Within DFT (LDA), Pb4H6Cl10Si4 in P-1 (-1.2% uniaxial strain along [100]) is found to have an electron band mass of 1.10 m₀.

rhombohedral bismuth ferrite in R3c was studied in r2SCAN+rVV10, where its electron band mass equals 3.10 m₀.

In experiments on ZnO (P63mc), the electron mass is 0.24 m_e (298 K). Within vdW-DF3-opt1, zinc oxide in P3m1 is found to have an electron band mass of 0.12 m₀.

Within r2SCAN+D3(BJ)-ATM, C14H4Se12 in P-1 (on the lattice of C14H4S12) is found to have an electron band mass of 1.74 m₀.

Within DFT (LDA), C13H11Br2N2Sb in Cm (+2% biaxial strain in the (001) plane) (remark: doubtful) is found to have an electron band mass of 4.11 m₀.

Within r2SCAN+D3(BJ), Sb4SSe3Te2 in R3m is found to have an electron band mass of 0.16 m₀.

Within DFT-PBEsol, Hg2Mg3S4Se in R3m is found to have an electron band mass of 0.10 m₀.

Within DFT-PBEsol, Zn4SSe3 in Pmm2 is found to have an electron band mass of 0.11 m₀.

Within DFT-PBEsol, C2H6Cl2SO in P21 (remark: doubtful) is found to have an electron band mass of 3.08 m₀.

Y2ScInO6 in R-3 was studied in MN15-L, where its electron band mass equals 0.45 m₀.

Within DFT (r2SCAN), Al4InP2Sb3 in Imm2 (-0.75% uniaxial strain along [001]) is found to have an electron band mass of 0.40 m₀.

carbon dioxide-I (at 2 GPa) was studied in rVV10, where its electron band mass equals 0.73 m₀.

C34H44 in P-1 (at 1 GPa) was studied in BEEF-vdW, where its electron band mass equals 4.15 m₀.

Within DFT (r2SCAN), Cs3SeO4F in I4/mcm is found to have an electron band mass of 0.55 m₀.

CH3Cl3Sn in Pnma (at 4 GPa) was studied in rVV10, where its electron band mass equals 0.63 m₀.

C6H9TlF3NO in P21/c was studied in optPBE-vdW (remark: doubtful), where its electron band mass equals 3.64 m₀.

Within hybrid DFT (HSE06), Cs2NaCoC6N6 in Fm-3m (remark: doubtful) is found to have an electron band mass of 4.44 m₀.

alpha-lead(II) oxide in P4/nmm was studied in DFT (LDA), where its electron band mass equals 0.30 m₀.

Within DFT (r2SCAN), HfZrN2O in I4mm (remark: doubtful) is found to have an electron band mass of 0.36 m₀.

C5H4O3 in P21/c (at 8 GPa) was studied in HSE06+D3, where its electron band mass equals 2.03 m₀.

Sc2S2Se in R3m was studied in HSE06+D3(BJ), where its electron band mass equals 0.54 m₀.

Within SG4, In3Se2S in P3m1 is found to have an electron band mass of 0.10 m₀.

Within GLLB-SC, TlMgSbBr6 in P312 is found to have an electron band mass of 1.26 m₀.

Sr4PBiS in I4mm (at 1 GPa) was studied in v2-sregTM, where its electron band mass equals 0.13 m₀.